Simulation summary

HSE06 on r²SCAN geometries run on amorphous InGaO_x (In/Ga = 1/2), Ga atom (bonded to 4 O; 2.64 Å from the defect) at interstitial H (charge -1; as a hydroxyl; nearest metals Ga at 2.5 Å, Ga at 2.5 Å, Ga at 2.5 Å, Ga at 2.6 Å and In at 2.8 Å) (remark: such values missed their lab check; a learned potential made the glass; metals trap two of the electrons, and in HSE06 such forms are almost never as stable as charge +1; includes a lasting rearrangement of the glass) finished: ⁷¹Ga C_Q = 20.3 MHz
HSE06 on r²SCAN geometries run on In-Ga-Zn oxide (amorphous, 3:1:2 metal atomic ratio), Ga atom (bonded to 4 O; to 5 O without the defect; 2.00 Å from the defect) at an O vacancy (charge +2; the missing O was bonded to 1 In, 1 Ga and 1 Zn; nearest metals Zn at 1.8 Å, Ga at 2.0 Å, In at 2.6 Å, In at 3.3 Å and In at 3.4 Å) (remark: such values missed their lab check; a learned potential made the glass; the structure isn't a minimum in HSE06) finished: ⁷¹Ga C_Q = 20.7 MHz
LAK on r²SCAN geometries run on amorphous In-Ga-Zn oxide (In:Ga:Zn = 1:1:2), Ga atom (with a share of the trapped electrons; neighbours O at 1.89, 1.91 and 1.92 Å; nearest metal Zn at 2.45 Å; 3.36 Å from the defect) at interstitial H (charge -1; as a hydroxyl; nearest metals Zn at 2.5 Å, Zn at 2.6 Å, Ga at 2.7 Å, In at 2.9 Å and Zn at 3.0 Å) (remark: such values missed their lab check; a learned potential made the glass; metals trap two of the electrons, and in HSE06 such forms are almost never as stable as charge +1; includes a lasting rearrangement of the glass) finished: ⁷¹Ga C_Q = -21.8 MHz, quadrupole asymmetry parameter η = 0.33
HSE06 on r²SCAN geometries run on In-Ga-Zn oxide (amorphous, 1:3:2 metal atomic ratio), Ga atom (bonded to 4 O; 3.71 Å from the defect) at interstitial H (charge +1; as a hydroxyl; nearest metals Ga at 2.4 Å, Zn at 2.6 Å, In at 3.0 Å, Ga at 3.1 Å and Zn at 3.3 Å) (remark: such values missed their lab check; a learned potential made the glass) finished: ⁷¹Ga C_Q = -16.0 MHz